{"compound": "orthorhombic Ga", "space_group": "No. 63", "system": "r2SCAN structure, axes a < c < b", "method": "r2SCAN + Boltzmann transport with a constant mean free path", "remark": "this method missed its lab check; the lattice has imaginary phonons at 295 K in one or more functionals; the mean Hall coefficient's sign depends on the scattering that is assumed; the bands' parts of the mean Hall coefficient nearly cancel, so unequal scattering could change even its sign", "initial slope dρ_H/dB of the ordinary Hall resistivity for B ∥ a at 295 K (negative if electron-like) [×10⁻¹⁰ m³/C]": 0.046, "low-field Hall coefficient R0 for H ∥ b at T = 295 K [×10⁻¹⁰ m³/C]": 0.200, "low-field ordinary Hall coefficient RH at 295 K for B ∥ c [×10⁻¹⁰ m³/C]": -0.347, "directionally averaged low-field Hall coefficient R0 at T = 295 K [×10⁻¹⁰ m³/C]": -0.034}